First-principles data

hexagonal Laves phase HfAl₂ was studied in DFT-r2SCAN, where its G-modulus equals 101 GPa and its E equals 240 GPa.
GaB₄As₅ in I-4, No. 82 was studied in r2SCAN+rVV10, where its G-modulus equals 108 GPa and its E equals 251 GPa.
Na on Cd's site in Cd4PS2Cl in I-4 was studied in derived from HSE06, and from the study of a defect (r2SCAN+rVV10, against HSE06's band edges, with one trapped carrier's self-interaction removed), where its ΔE between dopant acceptor level E_A and nearest band edge equals 0.81 eV.
Within DFT-r2SCAN, an interstitial H atom in Mo₂N₃ in Cm, No. 8 is found to have a H-induced change in net cell magnetic moment (one atom added) of 1 μB.
Within DFT-r2SCAN, V2O5 in Fdd2 is found to have a stabilization energy due to electron self-trapping of 0.31 eV, an electron polaron level depth (E_CBM − ε_pol) of 0.76 eV and a V-site electron polaron level below the conduction band edge of 0.76 eV.
The (20-1) surface of Li12Nb4O15(O2) in Cm was studied in DFT-r2SCAN, where its surface energy equals 0.7 J m⁻².
Within r2SCAN+rVV10, the (111) surface of K₃BiS₃ in P2₁3, No. 198 is found to have a surface energy of 0.4 J m⁻².
Within r2SCAN+U, Cu2Ti3O7 in P-1 is found to have a G-modulus of 38 GPa and an E of 103 GPa.
RbGa₃O₅ in P2₁2₁2₁, No. 19 was studied in DFT-r2SCAN, where its bulk modulus B equals 95 GPa.
Ba₂Bi₂O₅ in P-3, No. 147 was studied in DFT-r2SCAN, where its D_calc equals 4.80 g cm⁻³, its ΔE vs. competing phases equals 73 meV/atom and its cohesive energy per atom equals 4.56 eV/atom.
Within the study of adsorption in HSE06 (starting from r2SCAN's structures), the (103) surface of CsCu₂S₂ in I4/mmm, No. 139 is found to have an E_ads(H) from HSE06 of -0.53 eV and a HSE06 adsorption energy of CH₃ of 0.43 eV.
Within r2SCAN+rVV10, the (111) surface of Li₃IrPd₄Zn₄In₄ in Fm-3m, No. 225 is found to have a surface energy of 1.1 J m⁻².
Cs₂CoTe₃O₁₂ in R-3m, No. 166 was studied in r2SCAN+U, where its D_calc equals 5.88 g cm⁻³ and its ΔE vs. competing phases equals -24 meV/atom.
Within DFT-r2SCAN, HfMoN in P4/nmm, No. 129 is found to have an atomic volume of 13 Å³ per atom.
Within DFT-HSE06, KNaMgGeO₄ in I-4, No. 82 is found to have a formation energy per atom of -2.1 eV/atom.
Within DFT-r2SCAN, Zr₃Ta₃N in Fd-3m, No. 227 is found to have an atomic volume of 18 Å³ per atom.
Within DFT-r2SCAN, Ti2W11Al5 in P2/m is found to have a G-modulus of 77 GPa and an E of 204 GPa.
CdRh2S4 in Fd-3m was studied in DFT-r2SCAN, where its D_calc equals 5.58 g cm⁻³, its ΔE vs. competing phases equals -7 meV/atom and its cohesive energy per atom equals 4.08 eV/atom.
Within DFT-r2SCAN, VW8O25 in P21/m is found to have a D_calc of 6.89 g cm⁻³, a ΔE vs. competing phases of 25 meV/atom, a cohesive energy per atom of 6.42 eV/atom and a DOS at E_F of 0.11 per eV per atom.
Within DFT-r2SCAN, Zr₂OsAl₃ in P6₃/mmc, No. 194 is found to have a D_calc of 7.35 g cm⁻³, a ΔE vs. competing phases of -57 meV/atom, a cohesive energy per atom of 5.72 eV/atom and a DOS at E_F of 0.55 per eV per atom.
Within derived from HSE06, and from the study of self-trapping (r2SCAN, with the carrier's self-interaction removed), with any spin-orbit correction, Na₂MgGeO₄ in Pc, No. 7 is found to have a computed E_g (incl. any SOC shift) − STH level depth of 3.17 eV.
TlGa₂AlAs₄ in I-4, No. 82 was studied in DFT-r2SCAN, where its G-modulus equals 39 GPa and its E equals 97 GPa.
CaGd₃LuSi₃O₁₃ in P6₃, No. 173 was studied in DFT-r2SCAN (remark: the magnetic order is undecided), where its net spin moment equals 0.0 μB/atom.
YAg5Te4 in P-1 was studied in r2SCAN+rVV10, where its hydrogenic donor binding energy equals 7.2 meV, its donor Bohr radius equals 50.3 Å and its static relative permittivity ε_r screening a point charge equals 20.0.
HfVO₄ in Cmmm, No. 65 was studied in DFT-r2SCAN, where its D_calc equals 7.27 g cm⁻³, its ΔE vs. competing phases equals 98 meV/atom and its cohesive energy per atom equals 6.86 eV/atom.
Within DFT-r2SCAN, SiAs in P6₃/mmc, No. 194 is found to have an atomic volume of 24 Å³ per atom.
Within rev-vdW-DF2, Cs₃Li₂MgPSeS in P4/nmm, No. 129 is found to have a computed E_g of 1.4 eV.
ordered Hg₀.₂₅Cd₀.₇₅Te in I-42m, No. 121 was studied in the study of doping limits (r2SCAN+rVV10, against HSE06's band edges), where its p-type Fermi-level pinning energy above the valence-band maximum equals -0.22 eV and its E_C − E_F at the n-type doping limit equals -0.10 eV.
The (10-11) surface of La₂Y₃Si₃C in P6₃/mcm, No. 193 was studied in DFT-r2SCAN (remark: perhaps lowered by a distortion), where its surface energy equals 0.8 J m⁻².
Within DFT-r2SCAN, the (110) surface of Cu₂Mo₄O₁₃ in P-1, No. 2 is found to have a surface energy of 0.2 J m⁻².
NaTaSe₂ in P6₃/mmc, No. 194 was studied in G₀W₀@r2SCAN (with r2SCAN's spin-orbit coupling added), where its computed G0W0+SOC direct band gap equals 1.61 eV and its computed difference between the direct and fundamental band gaps (G0W0+SOC) equals 0.58 eV.
Within DFT-r2SCAN, Sr₁₂GeAs₃N₄ in Pm, No. 6 (species: N2, start: crystal) (remark: the crystal is unstable) is found to have a N₂ release energy of 0.73 eV per molecule.